{"formula": "La₃Cu₃Zn₈", "sg": "Immm, No. 71", "xc": "r2SCAN meta-GGA", "bulk modulus [GPa]": 75}